DFT results

Task: estimate the r2SCAN meta-GGA result for Y$_{2}$Pd$_{2}$Sn [Cmmm] (remark: metallic, and in good metals electrons carry most of the heat).
Answer: K/G 2.83, longitudinal speed of sound 4.17 km s⁻¹, shear sound velocity 2.05 km s⁻¹, v$_{m}$ 2.30 km s⁻¹, θ$_{Debye}$ 243 K and minimum lattice contribution to the thermal conductivity 0.58 W/m·K

Task: estimate the r2SCAN+rVV10 result for C16H14MnN8 [P21/c].
Answer: K/G 3.24, longitudinal speed of sound 3.14 km s⁻¹, shear sound velocity 1.47 km s⁻¹, v$_{m}$ 1.65 km s⁻¹, θ$_{Debye}$ 224 K and minimum lattice contribution to the thermal conductivity 0.70 W/m·K

Task: estimate the r2SCAN meta-GGA result for CaIn$_{2}$Ga$_{2}$ [I4/mmm] (remark: metallic, and in good metals electrons carry most of the heat).
Answer: K/G 3.96, longitudinal speed of sound 3.46 km s⁻¹, shear sound velocity 1.50 km s⁻¹, v$_{m}$ 1.70 km s⁻¹, θ$_{Debye}$ 176 K and minimum lattice contribution to the thermal conductivity 0.44 W/m·K

Task: estimate the r2SCAN+U result for CoMn$_{3}$O$_{8}$ [P6$_{3}$mc].
Answer: K/G 1.74, longitudinal speed of sound 7.51 km s⁻¹, shear sound velocity 4.29 km s⁻¹, v$_{m}$ 4.76 km s⁻¹, θ$_{Debye}$ 662 K and minimum lattice contribution to the thermal conductivity 1.9 W/m·K

Q: What does r2SCAN meta-GGA give for Sr$_{2}$CuAgN [P4/mmm] (remark: metallic, and in good metals electrons carry most of the heat)?
A: The K/G is 1.89, the longitudinal speed of sound is 4.27 km s⁻¹, the shear sound velocity is 2.38 km s⁻¹, the v$_{m}$ is 2.65 km s⁻¹, the θ$_{Debye}$ is 283 K and the minimum lattice contribution to the thermal conductivity is 0.65 W/m·K.

Q: What does r2SCAN+U give for CaMnSbO$_{6}$ [P-31c] (remark: metallic, and in good metals electrons carry most of the heat)?
A: The K/G is 2.39, the longitudinal speed of sound is 6.12 km s⁻¹, the shear sound velocity is 3.17 km s⁻¹, the v$_{m}$ is 3.55 km s⁻¹, the θ$_{Debye}$ is 455 K and the minimum lattice contribution to the thermal conductivity is 1.3 W/m·K.

Q: What does r2SCAN meta-GGA give for SrNiSi [P21/c] (remark: metallic, and in good metals electrons carry most of the heat)?
A: The K/G is 1.77, the longitudinal speed of sound is 4.51 km s⁻¹, the shear sound velocity is 2.56 km s⁻¹, the v$_{m}$ is 2.85 km s⁻¹, the θ$_{Debye}$ is 306 K and the minimum lattice contribution to the thermal conductivity is 0.70 W/m·K.

Q: What does r2SCAN meta-GGA give for Y$_{6}$PtSn$_{2}$ [P-62m] (remark: metallic, and in good metals electrons carry most of the heat)?
A: The K/G is 2.29, the longitudinal speed of sound is 4.06 km s⁻¹, the shear sound velocity is 2.13 km s⁻¹, the v$_{m}$ is 2.38 km s⁻¹, the θ$_{Debye}$ is 234 K and the minimum lattice contribution to the thermal conductivity is 0.50 W/m·K.

Q: What does r2SCAN meta-GGA give for Ca$_{3}$Au$_{4}$Si$_{2}$ [C2/m] (remark: metallic, and in good metals electrons carry most of the heat)?
A: The K/G is 2.30, the longitudinal speed of sound is 3.66 km s⁻¹, the shear sound velocity is 1.92 km s⁻¹, the v$_{m}$ is 2.15 km s⁻¹, the θ$_{Debye}$ is 227 K and the minimum lattice contribution to the thermal conductivity is 0.53 W/m·K.

Q: What does r2SCAN meta-GGA give for CaFeAsF [P4/nmm]?
A: The K/G is 1.71, the longitudinal speed of sound is 5.17 km s⁻¹, the shear sound velocity is 2.96 km s⁻¹, the v$_{m}$ is 3.29 km s⁻¹, the θ$_{Debye}$ is 385 K and the minimum lattice contribution to the thermal conductivity is 0.95 W/m·K.

Q: What does r2SCAN meta-GGA give for TiRh$_{4}$Pt$_{4}$ [Cm] (remark: metallic, and in good metals electrons carry most of the heat)?
A: The K/G is 2.15, the longitudinal speed of sound is 5.22 km s⁻¹, the shear sound velocity is 2.80 km s⁻¹, the v$_{m}$ is 3.12 km s⁻¹, the θ$_{Debye}$ is 381 K and the minimum lattice contribution to the thermal conductivity is 1.0 W/m·K.

Q: What does r2SCAN meta-GGA give for ZnSeO4 [Cmcm]?
A: The K/G is 1.85, the longitudinal speed of sound is 5.05 km s⁻¹, the shear sound velocity is 2.83 km s⁻¹, the v$_{m}$ is 3.15 km s⁻¹, the θ$_{Debye}$ is 408 K and the minimum lattice contribution to the thermal conductivity is 1.1 W/m·K.